Q: What does ωB97X-D3(BJ) give for the first-order saddle point along the gas-phase oxidative-addition pathway from RhCl(PF3) + HBr to RhHBrCl(PF3) (triplet path)?
A: The magnitude of the imaginary frequency is 251 cm-1, the total Hirshfeld charge on the first reactant's atoms is 0.06 e and the net spin population on the first reactant's atoms is 1.79.

Task: estimate the rev-vdW-DF2 result for the band of the scissor of NH2 bonded to two Hf (3 modes per cell) at the reacting site before the step N-H* + HfCl4 → N-HfCl3* + HCl on aminated m-HfO2(001) (bridging NH2: 3.8 nm⁻², bridging OH: 3.8 nm⁻²) (1.1 nm² cell) (remark: not checked against measurements).
Answer: infrared intensity (per cell, field normal to the surface) 62 km/mol

Task: estimate the r2SCAN result for an O atom (bonded to 3 Ga; 3.70 Å from the defect) at an O vacancy holding two H (charge +2; as one H on metal and a hydroxyl; the missing O was bonded to 2 Ga and 1 Zn; nearest metals Ga at 1.9 Å, Ga at 2.2 Å, Zn at 2.6 Å, Ga at 3.0 Å and Ga at 3.6 Å) in amorphous In-Ga-Zn-O (In:Ga:Zn = 1:4:1) (remark: not checked against measurements; a learned potential made the glass; without the cell's charged background, about 0.2 eV higher per unit of positive charge; with the core hole its sign may differ).
Answer: initial-state O 1s binding-energy shift (relative to its element's mean in the defect-free film) 0.80 eV and initial-state O 1s binding-energy shift (relative to the same atom without the defect) 0.02 eV

Task: estimate the HSE06 result for lithium diffusing interstitially in wurtzite beryllium monoxide (No. 186) (path: the lowest for long-range travel within one plane, charge +1) (remark: not checked against measurements).
Answer: migration barrier 1.35 eV, migration volume (positive if pressure raises the barrier) 3.8 Å³, slope of the migration barrier with tensile biaxial strain in the (001) plane 47 meV/% and slope of the migration barrier with tensile strain under uniaxial stress along [100] 18 meV/%

Task: estimate the HISS result for an unbroken, regular Hf-O bond in the vicinity of the a-HfO2-on-a-SiO2 interface (model no. 2) (0.9 Å into the amorphous HfO2 from interface 1, total charge 0, reaction: among the atoms of Hf-O + H2, a step that breaks Hf-O and H-H and forms Hf-O, Hf-H, Hf-O and O-H) (remark: one path at one site in one model; may include a change elsewhere in the stack; not checked against measurements).
Answer: energy of the initial state relative to the neutral site alone and H2 in the gas 1.22 eV

Q: What does r2SCAN on r2SCAN+rVV10 geometries give for HfS2 (P-3m1) with Nb on 11.1% of the Hf sites (1.7×10²¹ cm⁻³) (bulk layered crystal, periodic array of neutral dopants, at the undoped r2SCAN+rVV10 lattice, no spin-orbit coupling) (remark: not checked against measurements; its carriers are neither clearly free nor bound)?
A: The shift of the valence band edge on doping (aligned at the host's cores) is -0.019 eV, the spectral weight kept by the valence band edge is 100 %, the share of the valence band edge on Nb is 0.1 % and the spin splitting of the valence band edge (minority minus majority) is 0.004 eV.

Task: estimate the rev-vdW-DF2//r2SCAN+rVV10 result for Zr(NEtMe)4 adsorbed on Ge(100)-(2×1), with one OH and one H on each dimer, and every OH on the same side of the row (coverage 0.39 per nm², reacted: ZrC12H33N4 (with H from the surface, on O)) (remark: not checked against measurements; other products may be lower).
Answer: reactive adsorption energy from the gas (negative if exothermic) -2.39 eV

Task: estimate the r2SCAN+rVV10//rev-vdW-DF2 result for atomic Cl adsorbed on Co/Si-terminated CoSi(100) precovered with 1.9 (EtCp) per nm² (1.56 nm² cell) (remark: the same calculation in rev-vdW-DF2 missed its lab check on clean surfaces; the slab's lower magnetic state isn't used; the clean surface's cell may differ in width).
Answer: change in adsorption energy from the clean surface (positive if weaker) -0.07 eV